First-principles data

MACE-MPA-0 (machine-learned potential) predicts that Zr$_3$Ti$_3$CoSeS (#174) has a modulus of rigidity (Hill average) of 58.51 GPa, a VRH Young's modulus of 154.7 GPa, an elastic stiffness c11 of 194.2 GPa, an elastic stiffness c12 of 98.59 GPa, an elastic stiffness c13 of 123.0 GPa and an elastic stiffness c33 of 244.6 GPa.

GGA-PBEsol gives CsRbK$_2$Cl$_4$ (#10) a modulus of rigidity (Hill average) of 8.50 GPa, a VRH Young's modulus of 21.83 GPa, a median ħω of optical transitions of 10.12 eV, a Poisson's ratio (Hill) of 0.284 and a longitudinal sound speed in the polycrystalline material of 3.254 km/s.

r²SCAN predicts that Cs$_2$KIrO$_6$ (#225) has a modulus of rigidity (Hill average) of 21.09 GPa, a VRH Young's modulus of 53.99 GPa, an elastic stiffness c11 of 81.93 GPa, an elastic stiffness c12 of 20.39 GPa and an elastic stiffness c44 of 16.31 GPa.

PET-MAD-S 1.6 (machine-learned potential) predicts that FrRbK$_2$Cl$_4$ (#10) has a modulus of rigidity (Hill average) of 9.38 GPa, a VRH Young's modulus of 23.64 GPa, a Poisson's ratio (Hill) of 0.261, a longitudinal sound speed in the polycrystalline material of 3.091 km/s, a transverse wave speed c$_T$ in a polycrystalline solid of 1.759 km/s and a θ$_D$^el of 176.0 K.

GAM gives Ga$_2$Al$_4$AsBi$_5$ (#156) a modulus of rigidity (Hill average) of 19.86 GPa, a VRH Young's modulus of 49.87 GPa, an elastic stiffness c11 of 62.43 GPa, an elastic stiffness c12 of 22.51 GPa, an elastic stiffness c13 of 17.04 GPa and an elastic stiffness c33 of 68.34 GPa.

r²SCAN gives monoclinic Al2InGaN4 (C2/m) a modulus of rigidity (Hill average) of 154.3 GPa, a VRH Young's modulus of 380.3 GPa, a Poisson's ratio (Hill) of 0.232, a longitudinal sound speed in the polycrystalline material of 8.369 km/s and a transverse wave speed c$_T$ in a polycrystalline solid of 4.941 km/s.

PET-OMAD-S (machine-learned potential) predicts that ZnGa4As4S (R3m) has a modulus of rigidity (Hill average) of 36.54 GPa, a VRH Young's modulus of 92.29 GPa, an elastic stiffness c11 of 121.9 GPa, an elastic stiffness c12 of 41.02 GPa, an elastic stiffness c13 of 32.01 GPa and an elastic stiffness c33 of 130.3 GPa.

r²SCAN predicts that MgAl$_2$P$_2$ (#194) has a modulus of rigidity (Hill average) of 50.02 GPa, a VRH Young's modulus of 123.7 GPa, an elastic stiffness c11 of 159.7 GPa, an elastic stiffness c12 of 42.94 GPa, an elastic stiffness c13 of 35.58 GPa and an elastic stiffness c33 of 157.0 GPa.

PET-OMat-S (machine-learned potential) gives MnRh (#221) a modulus of rigidity (Hill average) of 85.23 GPa, a VRH Young's modulus of 213.8 GPa, an elastic stiffness c11 of 247.6 GPa, an elastic stiffness c12 of 93.78 GPa, an elastic stiffness c44 of 91.26 GPa and a Poisson's ratio (Hill) of 0.254.

MACE-MPA-0 (machine-learned potential) predicts that Ti$_4$CrC$_2$N$_3$ (#107) (remark: not the ground state) has a modulus of rigidity (Hill average) of 172.3 GPa, a VRH Young's modulus of 421.6 GPa, an elastic stiffness c11 of 502.8 GPa, an elastic stiffness c12 of 171.0 GPa, an elastic stiffness c13 of 106.8 GPa and an elastic stiffness c33 of 516.9 GPa.

PET-OMat-S (machine-learned potential) gives La$_2$Ni$_3$MnGa$_4$ (#115) a modulus of rigidity (Hill average) of 22.02 GPa, a VRH Young's modulus of 60.93 GPa, an elastic stiffness c11 of 123.8 GPa, an elastic stiffness c12 of 54.87 GPa, an elastic stiffness c13 of 79.26 GPa and an elastic stiffness c33 of 111.9 GPa.

PET-MAD-S 1.6 (machine-learned potential) gives Mg2TiAu2Ga2 (R-3m) a modulus of rigidity (Hill average) of 45.27 GPa, a VRH Young's modulus of 117.9 GPa, an elastic stiffness c11 of 185.9 GPa, an elastic stiffness c12 of 101.6 GPa, an elastic stiffness c13 of 57.15 GPa and an elastic stiffness c33 of 125.4 GPa.

PET-OMat-S (machine-learned potential) predicts that Fe$_8$RuNi (#156) has a modulus of rigidity (Hill average) of 121.9 GPa, a VRH Young's modulus of 285.9 GPa, an elastic stiffness c11 of 342.9 GPa, an elastic stiffness c12 of 94.19 GPa, an elastic stiffness c13 of 32.83 GPa and an elastic stiffness c33 of 314.1 GPa.

GGA-PBEsol gives TiMnRhGe (#216) a modulus of rigidity (Hill average) of 108.4 GPa, a VRH Young's modulus of 280.6 GPa, an elastic stiffness c11 of 377.8 GPa, an elastic stiffness c12 of 152.4 GPa and an elastic stiffness c44 of 105.6 GPa.

r²SCAN predicts that Cd3Hg2ZnTe6 (P3m1) has a modulus of rigidity (Hill average) of 14.76 GPa, a VRH Young's modulus of 39.57 GPa, an elastic stiffness c11 of 60.97 GPa, an elastic stiffness c12 of 33.29 GPa and an elastic stiffness c13 of 26.88 GPa.

MACE-MPA-0 (machine-learned potential) predicts that BaGe$_2$ (#139) has a modulus of rigidity (Hill average) of 13.57 GPa, a VRH Young's modulus of 37.11 GPa, a total energy with respect to the I41/amd structure of 220.2 meV atom⁻¹, a Poisson's ratio (Hill) of 0.367, a longitudinal sound speed in the polycrystalline material of 3.300 km/s and a transverse wave speed c$_T$ in a polycrystalline solid of 1.511 km/s.

MACE-MPA-0 (machine-learned potential) gives Ru2Co3Pd2 (C2/m) a modulus of rigidity (Hill average) of 103.4 GPa, a VRH Young's modulus of 263.9 GPa, a Poisson's ratio (Hill) of 0.276, a longitudinal sound speed in the polycrystalline material of 5.605 km/s, a transverse wave speed c$_T$ in a polycrystalline solid of 3.120 km/s and a θ$_D$^el of 437.6 K.

PET-OMat-S (machine-learned potential) predicts that RePd7Pt (Imm2) has a modulus of rigidity (Hill average) of 73.52 GPa, a VRH Young's modulus of 195.8 GPa, a Poisson's ratio (Hill) of 0.331, a longitudinal sound speed in the polycrystalline material of 4.613 km/s, a transverse wave speed c$_T$ in a polycrystalline solid of 2.317 km/s and a θ$_D$^el of 312.5 K.

r²SCAN predicts that Ni$_7$Hg (#225) (remark: doubtful) has a modulus of rigidity (Hill average) of 80.36 GPa, a VRH Young's modulus of 211.3 GPa, an elastic stiffness c11 of 254.8 GPa, an elastic stiffness c12 of 157.2 GPa, an elastic stiffness c44 of 112.3 GPa and a Poisson's ratio (Hill) of 0.314.

MACE-MPA-0 (machine-learned potential) predicts that IrMn$_7$ (#225) has a modulus of rigidity (Hill average) of 83.86 GPa, a VRH Young's modulus of 210.8 GPa, an elastic stiffness c11 of 207.7 GPa, an elastic stiffness c12 of 112.6 GPa, an elastic stiffness c44 of 122.6 GPa and a Poisson's ratio (Hill) of 0.257.

PET-OMAD-S (machine-learned potential) predicts that Rh$_2$Al$_2$Sn (#164) has a modulus of rigidity (Hill average) of 56.41 GPa, a VRH Young's modulus of 150.0 GPa, an elastic stiffness c11 of 232.4 GPa, an elastic stiffness c12 of 109.3 GPa, an elastic stiffness c13 of 98.80 GPa and an elastic stiffness c33 of 239.3 GPa.

PET-OMat-S (machine-learned potential) gives Mg2FeCu3 (R-3m) (remark: not the ground state) a modulus of rigidity (Hill average) of 38.55 GPa, a VRH Young's modulus of 101.0 GPa, an elastic stiffness c11 of 144.1 GPa, an elastic stiffness c12 of 56.23 GPa, an elastic stiffness c13 of 60.69 GPa and an elastic stiffness c33 of 158.7 GPa.

PET-OMAD-S (machine-learned potential) gives V$_4$Mo$_3$ (#139) a modulus of rigidity (Hill average) of 45.90 GPa, a VRH Young's modulus of 128.1 GPa, an elastic stiffness c11 of 324.2 GPa, an elastic stiffness c12 of 144.5 GPa, an elastic stiffness c13 of 145.3 GPa and an elastic stiffness c33 of 322.5 GPa.

PET-OMat-S (machine-learned potential) gives Ag2NiSn (P4/nmm) a modulus of rigidity (Hill average) of 17.93 GPa, a VRH Young's modulus of 50.45 GPa, an elastic stiffness c11 of 133.8 GPa, an elastic stiffness c12 of 55.74 GPa, an elastic stiffness c13 of 87.97 GPa and an elastic stiffness c33 of 90.14 GPa.

PET-OMat-S (machine-learned potential) gives KScTe$_2$ (#166) a modulus of rigidity (Hill average) of 17.14 GPa, a VRH Young's modulus of 43.13 GPa, an elastic stiffness c11 of 56.59 GPa, an elastic stiffness c12 of 15.31 GPa, an elastic stiffness c13 of 18.67 GPa and an elastic stiffness c33 of 48.94 GPa.

PET-OMAD-S+D3(BJ) (machine-learned potential) predicts that Ti$_2$Sn$_2$S$_7$Se (#156) has a modulus of rigidity (Hill average) of 30.46 GPa, a VRH Young's modulus of 75.78 GPa, an elastic stiffness c11 of 137.3 GPa, an elastic stiffness c12 of 34.94 GPa, an elastic stiffness c13 of 20.11 GPa and an elastic stiffness c33 of 59.42 GPa.

PET-MAD-S 1.6+D3(BJ) (machine-learned potential) gives Ag$_2$TiCl$_6$ (#148) a modulus of rigidity (Hill average) of 9.12 GPa, a VRH Young's modulus of 24.19 GPa, an elastic stiffness c11 of 35.68 GPa, an elastic stiffness c12 of 20.04 GPa, an elastic stiffness c13 of 14.40 GPa and an elastic stiffness c33 of 40.48 GPa.

PET-OMat-S (machine-learned potential) predicts that LiAgAlGaS$_4$ (#82) has a modulus of rigidity (Hill average) of 21.47 GPa, a VRH Young's modulus of 56.57 GPa, an elastic stiffness c11 of 71.36 GPa, an elastic stiffness c12 of 39.21 GPa, an elastic stiffness c13 of 44.14 GPa and an elastic stiffness c33 of 67.64 GPa.

SevenNet-0 (machine-learned potential) predicts that CuMn$_2$Al$_3$ (#123) has a modulus of rigidity (Hill average) of 49.72 GPa, a VRH Young's modulus of 134.1 GPa, an elastic stiffness c11 of 225.0 GPa, an elastic stiffness c12 of 98.08 GPa, an elastic stiffness c13 of 134.7 GPa and an elastic stiffness c33 of 153.1 GPa.

PET-OMat-S (machine-learned potential) gives CrCo$_7$ (#123) a modulus of rigidity (Hill average) of 111.3 GPa, a VRH Young's modulus of 272.9 GPa, an elastic stiffness c11 of 344.6 GPa, an elastic stiffness c12 of 29.17 GPa, an elastic stiffness c13 of 123.0 GPa and an elastic stiffness c33 of 251.3 GPa.

PET-OMat-S (machine-learned potential) predicts that YFeGa$_5$ (#123) has a modulus of rigidity (Hill average) of 53.63 GPa, a VRH Young's modulus of 132.6 GPa, an elastic stiffness c11 of 153.0 GPa, an elastic stiffness c12 of 32.35 GPa, an elastic stiffness c13 of 53.45 GPa and an elastic stiffness c33 of 174.7 GPa.

MACE-MPA-0 (machine-learned potential) predicts that Fe$_6$Ga$_2$N (#225) (remark: doubtful: the cell is unstable against strain in DFT) has a modulus of rigidity (Hill average) of 53.90 GPa, a VRH Young's modulus of 147.2 GPa, an elastic stiffness c11 of 212.8 GPa, an elastic stiffness c12 of 166.8 GPa, an elastic stiffness c44 of 94.21 GPa and a Poisson's ratio (Hill) of 0.365.